Simulation summary

With ωB97M-V//ωB97X-D3(BJ), we obtain for the gas-phase oxygen transfer Ru(CH2CHCHCH2)(CO)2 + N2O → RuO(CH2CHCHCH2)(CO)2 + N2 (remark: this method missed its lab check on activation energies; a far lower saddle may exist) an activation enthalpy at 298 K (from separated reactants, singlet path) of 117.1 kJ/mol.
With r²SCAN on HSE06 geometries, we obtain for Fe on Zr's site in monoclinic ZrO2 (P21/c) (charge -2, spin 2, about C1 symmetry, nucleus: Zr with 7 O at 1.96 to 2.34 Å, 3.87 Å from the atom with the most spin) (remark: not checked against measurements) a quadrupole coupling eQVzz/h of ⁹¹Zr of -21.7 MHz.